alpha-aluminium oxide [R-3c, rhombohedral], Ag substituting for Al, charge 0, spin 1, about C3 symmetry by DD-PBE0 on HSE06 geometries => net spin on all the Ag atoms 0.88 electrons, net spin on all the Al atoms -0.01 electrons, net spin on all the O atoms 1.14 electrons